Computed values

When a shorted capacitor of polar (Pca21) Hf0.5Zr0.5O2 (001) between Ti-ended TiN(111) electrodes (8 cation planes thick, ordered alloy, rock-salt TiN strained to fit the film, single domain, polarization counted from cubic fluorite, with Al in place of all the outermost cations and 1/2 O removed for each outermost cation at its top interface, polarized toward the top interface, at the interface that the polarization points away from) is calculated with r2SCAN+rVV10 (remark: not checked against measurements; an interface reacted), the surface density of contacts between the film's O and the electrode's Ti is 22.7 per nm², the min. contact length (film O to electrode Ti) is 2.08 Å, the mean interfacial bond length between film O and electrode Ti is 2.16 Å, the surface density of contacts between the film's Zr and the electrode's Ti is 13.9 per nm², the min. contact length (film Zr to electrode Ti) is 2.90 Å and the mean interfacial bond length between film Zr and electrode Ti is 3.47 Å.